GGA-PBEsol run on wurtzite-stannite copper zinc germanium sulfide (Pmn2_1), Cu-site Ag, 1/8 substitution finished: substitution energy = 0.5 eV
r²SCAN run on Re3P4 (P-1), neutral P vacancy defect (next to 1 P and 4 Re), 35-atom supercell, Re-rich conditions finished: formation energy = 2.7 eV
BEEF-vdW run on fluorite-type platinum dialuminide (Fm-3m) finished: density of states within about 0.2 eV of the Fermi level = 0.395 states/eV per atom, mean Fermi velocity = 9.944 10⁵ m/s
GGA-PBEsol run on PdCu3 (100) (I4/mmm), thickness t = 9.2 Å finished: work function = 4.9 eV
HSEsol run on Zn3AsBr2I (Pm), neutral Br-on-As antisite, 28-atom cell finished: computed widest gap near the Fermi level = 1.516 eV, computed gap between filled and empty levels = 1.516 eV
r²SCAN run on CsCr5S8 (C2/m), Se substituting for S (site 1 of 4), 1 in 16 (remark: not the ground state) finished: lattice constant a = 18.18 Å, lattice constant b = 3.522 Å, lattice constant c = 8.849 Å, mean distance from the doped site to its 4 nearest neighbours = 2.513 Å, change in volume per atom = 0.882 %
TM run on CaMnF6 (010) (C2/m), thickness t = 14.3 Å finished: net magnetic moment = 0.4 μB/atom
GGA-PBEsol run on Cr3GaHfSe8 (R3m) (remark: doubtful: the moment doesn't fit the electron count, so bands are partly filled on this k-mesh) finished: density of states within about 0.4 eV of the Fermi level = 0.267 states/eV per atom, spin polarisation near the Fermi level = 80.13 %, largest spin moment on one atom = 2.801 μB
MACE-MPA-0 (machine-learned potential) run on SrGa2Se2Te2 (Cccm), Sb substituting for Se, 1 in 8 finished: substitution energy = 1.9 eV
HSE03 run on CaYPd6 (P4/mmm), Ca-site La, 1/4 substitution finished: density of states within about 0.4 eV of the Fermi level = 0.370 states/eV per atom
optB88-vdW run on LaIrSiP (P4/nmm), Ir-site Co, 1/8 substitution (remark: doubtful: it includes the strain energy of another functional's geometry) finished: substitution energy = 0.9 eV
HSE run on MgSc2In (Cmcm), In-site Cd, 1/12 substitution finished: substitution energy = 0.6 eV